Computed values

crystal & space group & system & theory & remark & result \\
\hline
zinc telluride & F$\bar{4}$3m & brittle cleavage parallel to the (111) crystallographic plane, complementary Zn- and Te-terminated surfaces, initial interplanar distance 2.65 Å at the cleavage plane & HSE06 on r2SCAN geometries & not checked against measurements; may depend on the slab's thickness & relaxed work of separation (both faces together, in the 1×1 cell) 1.856 J/m² \\
NO adsorbed on Ru(0001) precovered with 0.6 cymene per nm² & - & 1.59 nm² cell, cymene: p-cymene & RPBE//rev-vdW-DF2 & the same calculation in rev-vdW-DF2 missed its lab check on clean surfaces; the clean surface's cell may differ in width & change in adsorption energy from the clean surface (positive if weaker) -0.09 eV \\
a-GaZnO (Ga:Zn = 2:1) & - & O atom (neighbours Ga at 1.85 Å (which has 5 O), Zn at 1.88 Å (4 O), Zn at 1.95 Å (4 O)), pristine, quenched model 7 & LAK ΔSCF on r2SCAN geometries & not checked against measurements; a learned potential made the glass & core-level O 1s binding-energy shift (relative to its element's mean in the defect-free film) -0.84 eV \\
amorphous InGaZnO$_4$ & - & O atom (bonded to 1 In, 1 Ga and 1 Zn; 3.18 Å from the defect) at an O vacancy holding one H (charge -1; as H on metal; the missing O was bonded to 1 In, 2 Ga and 1 Zn; nearest metals Zn at 1.9 Å, Ga at 1.9 Å, In at 2.5 Å, Ga at 2.9 Å and Ga at 3.1 Å) & HSE06 on r2SCAN geometries & such values missed their lab check; a learned potential made the glass; it may ionize in a larger cell; metals trap two of the electrons, and in HSE06 such forms are almost never as stable as charge +1; includes a lasting rearrangement of the glass & quadrupole coupling C_Q of ¹⁷O 5.56 MHz \\
V_N–H pair near the Al$_2$SiO$_5$/GaN(0001) heterointerface & - & 1.5 Å deep in GaN, interface 1, Ga-face (0001) GaN/Al$_2$SiO$_5$ & TASK & one site in one model; the passivant doesn't stay bonded at the defect; includes a wider rearrangement of the stack; its depth differs with its charge; the same calculation in HSE06 missed its lab check & transition level above valence band of GaN (+4/+2) 1.49 eV; transition level above valence band of GaN (+2/0) 2.08 eV; transition level above valence band of GaN (0/-1) 3.06 eV \\
V_O near the orthorhombic HfO$_2$(100)/amorphous Al$_2$O$_3$ interface & - & 4.2 Å into the amorphous Al2O3 from interface 1, at a site bonded to 3 Al, Fermi level at the VBM of orthorhombic HfO2, against O2 molecules & HSE06 & one site in one model; not converged with the cell's size; a lower structure may be missing; not checked against measurements & formation energy (charge +2) -0.98 eV \\
Zn_Hf near the a-HfO$_2$/a-InGaZnO$_4$ interface & - & 2.6 Å from interface 2 in a-HfO$_2$, coordinated by 6 O & HSE06 & one site in one model; includes a wider rearrangement of the stack; involves a charge at which the stack's own anions bond to each other; not converged with the cell's size; this method missed its lab check & effective correlation energy U (charge +1) 1.29 eV; effective correlation energy U (charge 0) 0.19 eV \\
clean In$_{0.5}$Ga$_{0.5}$As(110) surface & - & etch step CH2F2(g) → CH2F (on 1 As) + F (on 1 Ga) (CH2F2 breaking its C-F bond), periodic slab with a lateral area of 1.46 nm² & HSE06-D3(BJ)//r2SCAN+rVV10 & not checked against measurements; the alloy is an ordered stand-in & activation barrier (from the adsorbed state) 1.02 eV; transition-state energy (relative to the separated reactants) 0.67 eV; reverse barrier 1.59 eV; overall barrier (largest rise from any state to a later one) 1.02 eV \\
H-covered AlN(000-1) & - & reaction Mg(C5H5)2(g) + H* → MgC5H5* + C5H6(g) (exchange with a surface group; the molecule's C atom bonds to the surface group's H atom, and the rest of the molecule stays on the surface) at a surface N atom, H on three top atoms in four, 1.00 nm² cell & ωB97M-V//r2SCAN+rVV10 & not checked against measurements; crowded by its periodic images & activation barrier (from the adsorbed state) 1.59 eV; transition-state energy (relative to the separated reactants) 0.50 eV; reverse barrier (from the adsorbed products) 1.26 eV \\
SiO$_2$(101) (α-cristobalite, single SiOH: 4.9 nm⁻²) & - & Ga atom (in C2H6GaN; bonded to N, and to 2 O of the surface) of the adsorbed product of the step O-Ga(NMe2)2* + H → O-Ga(NMe2)* + HNMe2 (earlier: Ga(NMe2)3 monomer binds at O-H and loses NMe2 as HNMe2), surface concentration Γ = 0.61 nm⁻² & HSE06 ΔSCF on r2SCAN+rVV10 geometries & not checked against measurements; the product may have lower forms; about the mean of a spin-split line & core-level Ga 2p3/2 binding-energy shift (relative to Ga bonded to 3 N in gaseous Ga(NMe2)3) 0.81 eV \\
the reaction CH3CH(CH3)OH* → CH3CH(CH2)OH* + H* on Mo(110) precovered with 8.0 Cl per nm² & - & 1.12 nm² cell & rev-vdW-DF2 & the barrier may be too high, as the path starts above the reactants' lowest state; the layer rearranges into a higher form than its reference, and a lower one may exist & C-H distance in the transition state (breaking bond) 1.56 Å; magnitude of the transition state's imaginary frequency (rigid slab) 915 cm-1; net Bader charge on the adsorbate in the transition state -0.36 e; zero-point correction to the forward barrier -0.17 eV \\
oxidation by aqueous H$_2$SO$_5$ of the Ge–H bond in SiGe modeled as a Ge(SiH$_3$)$_3$–H cluster & - & 3 extra waters included explicitly, relative to the preassociated etchant at 1 M, single-step oxidation path & ωB97M-V/SMD//B3LYP-D4 & this method missed its lab check; probably too high, as this functional overestimates saddles with a long O-O bond & Gibbs energy of the transition state relative to the separated reactants (Ge-O forms, H-O forms, Ge-H breaks, O-O breaks and 2 H transfers, 25 °C) 125.6 kJ/mol \\
isolated Ti atom adsorbed at the B-type ledge of Cu(111) (triangular microfacet geometry) & - & - & transition-state theory on RPBE with r2SCAN+rVV10's prefactor & the same calculation in r2SCAN+rVV10 missed its lab check on barriers & rate per path of hopping along the step's foot (25 °C) 8.2e+08 s⁻¹; rate per path of hopping along the step's foot (100 °C) 4.2e+09 s⁻¹; rate per path of hopping along the step's foot (250 °C) 2.7e+10 s⁻¹; rate per path of hopping along the step's foot (400 °C) 7.7e+10 s⁻¹ \\
isolated Nb adatom at a close-packed step edge of Au(100) & - & - & transition-state theory on r2SCAN+rVV10 & this method missed its lab check on barriers; a lower site may have been missed; the adatom is metastable, as it's lower once it enters or rearranges the surface; the prefactor is assumed, and may be tenfold off & rate per path of hopping along the step's foot (25 °C) 48000 s⁻¹; rate per path of hopping along the step's foot (100 °C) 2.6e+06 s⁻¹; rate per path of hopping along the step's foot (250 °C) 2.6e+08 s⁻¹; rate per path of hopping along the step's foot (400 °C) 3.6e+09 s⁻¹ \\
AlCl₂F(ads) on NiAl(100) with Al termination & - & - & optB88-vdW//rev-vdW-DF2 & the same calculation in rev-vdW-DF2 missed its lab check on binding energies & harmonic free energy of adsorption at 10 Pa (200 °C) -1.52 eV; harmonic free energy of adsorption at 10 Pa (300 °C) -1.26 eV; harmonic free energy of adsorption at 10 Pa (400 °C) -1.01 eV \\
AlTi$_2$C & P6$_3$/mmc & MAX phase, shear system (0001)[1$\bar{1}$00], all other stress components held at zero & r²SCAN & - & strain energy (at 1.4% shear strain) 1.0 meV/atom; strain energy (at 3.5% shear strain) 6.3 meV/atom; strain energy (at 7% shear strain) 24.2 meV/atom; strain energy (at 8.8% shear strain) 36.8 meV/atom; strain energy (at 10.5% shear strain) 51.0 meV/atom; strain energy (at 11.5% shear strain) 59.6 meV/atom \\